Calculated properties

Crystal	Symmetry	Functional	Result
In<sub>5</sub>Y<sub>4</sub>Ca	P4/mmm	r²SCAN	unscreened Drude plasma frequency ħω_p 3.63 eV; lowest bare plasma energy over all polarisations 3.04 eV; lowest-energy plasmon 12.26 eV; negative of the ratio of the real to the imaginary part of the permittivity at 633 nm 0.16; solar absorptance of an opaque sample 39 %; fraction of daylight transmitted by a 10-nm-thick film 19 %
HfYBa<sub>2</sub>O<sub>6</sub>	Fm-3m	r²SCAN	unscreened Drude plasma frequency ħω_p 1.92 eV; lowest-energy plasmon 1.09 eV; optical transparency window width ΔE above the plasmon 4.64 eV; solar absorptance of an opaque sample 83 %; fraction of daylight transmitted by a 10-nm-thick film 96 %; ⟨ε<sub>2</sub>^inter⟩ (800–2500 nm) 0.55
RhNi<sub>2</sub>Sc<sub>4</sub>	R-3m	r²SCAN	unscreened Drude plasma frequency ħω_p 3.60 eV; lowest bare plasma energy over all polarisations 3.41 eV; lowest-energy plasmon 12.42 eV; negative of the ratio of the real to the imaginary part of the permittivity at 633 nm 0.10; solar absorptance of an opaque sample 46 %; fraction of daylight transmitted by a 10-nm-thick film 35 %
Ir<sub>5</sub>Mg<sub>2</sub>B<sub>2</sub>P	P4/mbm	r²SCAN	unscreened Drude plasma frequency ħω_p 4.20 eV; lowest bare plasma energy over all polarisations 3.29 eV; lowest-energy plasmon 23.65 eV; solar absorptance of an opaque sample 48 %; fraction of daylight transmitted by a 10-nm-thick film 27 %; spectral width of the hyperbolic regime 0.00 eV
Ho1 Mn2 Si2	#139	r²SCAN	unscreened Drude plasma frequency ħω_p 3.35 eV; lowest bare plasma energy over all polarisations 3.21 eV; lowest-energy plasmon 17.33 eV; solar absorptance of an opaque sample 48 %; fraction of daylight transmitted by a 10-nm-thick film 28 %; spectral width of the hyperbolic regime 0.00 eV
CoVHf	Imma	r²SCAN	unscreened Drude plasma frequency ħω_p 3.54 eV; lowest bare plasma energy over all polarisations 3.27 eV; lowest-energy plasmon 19.51 eV; negative of the ratio of the real to the imaginary part of the permittivity at 633 nm 0.04; solar absorptance of an opaque sample 38 %; fraction of daylight transmitted by a 10-nm-thick film 16 %
In<sub>4</sub>Au<sub>2</sub>La<sub>3</sub>	C2/m	r²SCAN	unscreened Drude plasma frequency ħω_p 2.28 eV; lowest bare plasma energy over all polarisations 1.94 eV; lowest-energy plasmon 11.59 eV; solar absorptance of an opaque sample 45 %; fraction of daylight transmitted by a 10-nm-thick film 22 %; spectral width of the hyperbolic regime 0.00 eV
ScAgGa4	Immm	r²SCAN	unscreened Drude plasma frequency ħω_p 5.75 eV; lowest bare plasma energy over all polarisations 4.78 eV; lowest-energy plasmon 13.79 eV; negative of the ratio of the real to the imaginary part of the permittivity at 633 nm 0.28; solar absorptance of an opaque sample 32 %; fraction of daylight transmitted by a 10-nm-thick film 15 %